Calculations on Fe incorporated on the Si sublattice in chalcopyrite cadmium silicon arsenide (dopant: Fe, 10%) with r2SCAN+rVV10 yield a net spin magnetic moment per cell of 4 μ_B and a highest spin magnetic moment among all atomic sites of 3.332 μ_B.
With LDA, we obtain for Cl substituting for S (site 3 of 4) in Hg2Zn3S4Se (Cm) (1 in 20) a theoretical largest gap near E_F of 0.456 eV and a theoretical ε(lowest unoccupied) − ε(highest occupied) of 0.000 eV.